Q: What does r²SCAN give for ScFeAl5 (space group P4/mmm)?
A: The atomic volume is 16 Å³ per atom.

Task: estimate the optB86b-vdW result for LiPbSeBr (space group P4/nmm, #129).
Answer: atomic volume 29 Å³ per atom

Task: estimate the r²SCAN result for Sr4NiPdCu2 (space group P-6m2).
Answer: atomic volume 31 Å³ per atom

Task: estimate the r²SCAN+U result for In3CrO6 (space group P1).
Answer: atomic volume 12 Å³ per atom

Q: What does r²SCAN give for NaCoGe (sodium cobalt germanide) (space group P4/nmm, #129) (spin-unpolarized)?
A: The atomic volume is 18 Å³ per atom.

Task: estimate the r²SCAN result for Rb2TaSbO6 (space group Fm-3m).
Answer: atomic volume 13 Å³ per atom

Q: What does r²SCAN give for PtP3 (space group Im-3)?
A: The atomic volume is 17 Å³ per atom.

Task: estimate the r²SCAN+rVV10 result for BaCrS₂ (barium chromium sulfide) (space group P4/nmm, #129).
Answer: atomic volume 24 Å³ per atom

Q: What does rev-vdW-DF2 give for BiTeAt (space group P-3m1, #164)?
A: The atomic volume is 39 Å³ per atom.

Q: What does r²SCAN give for Ca₂PtSiI (space group R3m, #160)?
A: The atomic volume is 26 Å³ per atom.

Task: estimate the vdW-DF3-opt2 result for AgNb3S6 (space group P-62m).
Answer: atomic volume 20 Å³ per atom

Q: What does r²SCAN give for Y3Sc2In3 (space group P63/mcm)?
A: The atomic volume is 27 Å³ per atom.

Task: estimate the r²SCAN+D4 result for SbAsOSe₂ (space group P2₁/c, #14).
Answer: atomic volume 22 Å³ per atom

Task: estimate the PBEsol result for LiZnGa intermetallic (space group P3m1, #156).
Answer: atomic volume 15 Å³ per atom

Q: What does r²SCAN give for Rh₂IrH₂ (rhodium iridium hydride) (space group I4/mmm, #139)?
A: The atomic volume is 9 Å³ per atom.

Q: What does r²SCAN+rVV10 give for CsYSCl₂ (space group P4/mmm, #123)?
A: The atomic volume is 30 Å³ per atom.